Calculated properties

Crystal & Space group & Case & Theory & 300 K emission peak width (FWHM) for capture of a VBM hole by the 0 charge state [eV] \\
\hline
Ca₂LaNbO₆ & R3 & W atom occupying a Nb lattice site & r2SCAN with HSE06 band edges & 0.71 \\